Computed values

* Mn2Ir (P-1): DFT (r2SCAN) density 12.01 g/cm³, cohesive energy 4.90 eV/atom, states at Fermi level 0.456 per eV per atom